We ran optPBE-vdW on Ag2In3Ni (space group #156) and found that its formation energy from the elements is 0.13 eV per atom.
When CaCdO6SZn (space group #146) is calculated with r²SCAN, the reflectivity at 589 nm is 11.50 %, the refractive index at 589 nm is 2.026, the extinction coefficient at 589 nm is 0.000, the refractive index at 193 nm is 2.251 and the extinction coefficient at 193 nm is 0.582.
We ran r2SCAN+rVV10 on Se2Si (space group #164) and found that its theoretical energy gap is 0.70 eV. As measured, Se2Si (phase not stated) has a band gap of 2.4 eV.
When CuF6Ge (space group #147) is calculated with SevenNet-0 (machine-learned potential), the formation energy from the elements is -1.88 eV per atom.